Computed values

formula, symmetry, case, functional, remark, result
Sr2GaSbO6, I4/m, hole carriers, r²SCAN + spin-orbit coupling, -, thermopower at 600 K for a doping level of 1e+18 cm⁻³ 792 μV K⁻¹; thermopower at 600 K for a doping level of 1e+19 cm⁻³ 593 μV K⁻¹; thermopower at 600 K for a doping level of 1e+20 cm⁻³ 395 μV K⁻¹; thermopower at 600 K for a doping level of 1e+21 cm⁻³ 199 μV K⁻¹
α-Si3N4, P31c, hole carriers, HSE06 + spin-orbit coupling, -, thermopower at 600 K for a doping level of 1e+18 cm⁻³ 700 μV K⁻¹; thermopower at 600 K for a doping level of 1e+19 cm⁻³ 502 μV K⁻¹; thermopower at 600 K for a doping level of 1e+20 cm⁻³ 302 μV K⁻¹; thermopower at 600 K for a doping level of 1e+21 cm⁻³ 90 μV K⁻¹
CuC2NH2Br, P-1, hole carriers, r²SCAN + spin-orbit coupling, "The undoped crystal's own electrons and holes change the coefficient by 10 μV/K or more up to 10¹⁹ per cm³ at 900 K, and the second set's often at heavier doping and lower temperature too. Those values hang on the gap, and on giving electrons and holes the same relaxation time. r2SCAN usually makes a gap too narrow. HSE06 gives these bands a gap of 2.04 eV", thermopower at 600 K for a doping level of 1e+18 cm⁻³ 782 μV K⁻¹; thermopower at 600 K for a doping level of 1e+19 cm⁻³ 591 μV K⁻¹; thermopower at 600 K for a doping level of 1e+20 cm⁻³ 392 μV K⁻¹; thermopower at 600 K for a doping level of 1e+21 cm⁻³ 193 μV K⁻¹
Ba2Sr2As2O, I4/mmm, hole carriers, r²SCAN + spin-orbit coupling, "The undoped crystal's own electrons and holes change the coefficient by 10 μV/K or more up to 10¹⁸ per cm³ at 900 K, and the second set's often at heavier doping and lower temperature too. Those values hang on the gap, and on giving electrons and holes the same relaxation time. r2SCAN usually makes a gap too narrow. HSE06 gives these bands a gap of 1.07 eV", thermopower at 600 K for a doping level of 1e+18 cm⁻³ 499 μV K⁻¹; thermopower at 600 K for a doping level of 1e+19 cm⁻³ 306 μV K⁻¹; thermopower at 600 K for a doping level of 1e+20 cm⁻³ 146 μV K⁻¹; thermopower at 600 K for a doping level of 1e+21 cm⁻³ 86 μV K⁻¹
Pb2AuI7, P-1, negative charge carriers (e⁻), HSE06 + spin-orbit coupling, -, thermopower at 600 K for a doping level of 1e+18 cm⁻³ -694 μV K⁻¹; thermopower at 600 K for a doping level of 1e+19 cm⁻³ -496 μV K⁻¹; thermopower at 600 K for a doping level of 1e+20 cm⁻³ -297 μV K⁻¹; thermopower at 600 K for a doping level of 1e+21 cm⁻³ -95 μV K⁻¹
Cu2CdSiSe3S, Cm, hole carriers, r²SCAN + spin-orbit coupling, "The undoped crystal's own electrons and holes change the coefficient by 10 μV/K or more up to 10¹⁸ per cm³ at 900 K, and the second set's often at heavier doping and lower temperature too. Those values hang on the gap, and on giving electrons and holes the same relaxation time. r2SCAN usually makes a gap too narrow. HSE06 gives these bands a gap of 1.64 eV", thermopower at 600 K for a doping level of 1e+18 cm⁻³ 711 μV K⁻¹; thermopower at 600 K for a doping level of 1e+19 cm⁻³ 514 μV K⁻¹; thermopower at 600 K for a doping level of 1e+20 cm⁻³ 322 μV K⁻¹; thermopower at 600 K for a doping level of 1e+21 cm⁻³ 160 μV K⁻¹
Nb2S9, P-1, hole carriers, r²SCAN + spin-orbit coupling, "The undoped crystal's own electrons and holes change the coefficient by 10 μV/K or more up to 10¹⁸ per cm³ at 900 K, and the second set's often at heavier doping and lower temperature too. Those values hang on the gap, and on giving electrons and holes the same relaxation time. r2SCAN usually makes a gap too narrow. HSE06 gives these bands a gap of 2.04 eV", thermopower at 600 K for a doping level of 1e+18 cm⁻³ 694 μV K⁻¹; thermopower at 600 K for a doping level of 1e+19 cm⁻³ 496 μV K⁻¹; thermopower at 600 K for a doping level of 1e+20 cm⁻³ 297 μV K⁻¹; thermopower at 600 K for a doping level of 1e+21 cm⁻³ 95 μV K⁻¹
Ca3ZnO4, Pmn2_1, hole carriers, r²SCAN + spin-orbit coupling, -, thermopower at 600 K for a doping level of 1e+18 cm⁻³ 787 μV K⁻¹; thermopower at 600 K for a doping level of 1e+19 cm⁻³ 589 μV K⁻¹; thermopower at 600 K for a doping level of 1e+20 cm⁻³ 390 μV K⁻¹; thermopower at 600 K for a doping level of 1e+21 cm⁻³ 186 μV K⁻¹
RbAl(SO4)2, P-3m1, negative charge carriers (e⁻), r²SCAN + spin-orbit coupling, -, thermopower at 600 K for a doping level of 1e+18 cm⁻³ -500 μV K⁻¹; thermopower at 600 K for a doping level of 1e+19 cm⁻³ -304 μV K⁻¹; thermopower at 600 K for a doping level of 1e+20 cm⁻³ -129 μV K⁻¹
α-LiAlH4, -, negative charge carriers (e⁻), HSE06 + spin-orbit coupling, -, thermopower at 600 K for a doping level of 1e+18 cm⁻³ -636 μV K⁻¹; thermopower at 600 K for a doping level of 1e+19 cm⁻³ -439 μV K⁻¹; thermopower at 600 K for a doping level of 1e+20 cm⁻³ -252 μV K⁻¹; thermopower at 600 K for a doping level of 1e+21 cm⁻³ -112 μV K⁻¹
K2CuCl3, Pnma, electrons, HSE06 + spin-orbit coupling, -, thermopower at 600 K for a doping level of 1e+18 cm⁻³ -476 μV K⁻¹; thermopower at 600 K for a doping level of 1e+19 cm⁻³ -281 μV K⁻¹; thermopower at 600 K for a doping level of 1e+20 cm⁻³ -116 μV K⁻¹
GaAlP2S8, P222, hole carriers, HSE06 + spin-orbit coupling, -, thermopower at 600 K for a doping level of 1e+18 cm⁻³ 682 μV K⁻¹; thermopower at 600 K for a doping level of 1e+19 cm⁻³ 484 μV K⁻¹; thermopower at 600 K for a doping level of 1e+20 cm⁻³ 290 μV K⁻¹; thermopower at 600 K for a doping level of 1e+21 cm⁻³ 118 μV K⁻¹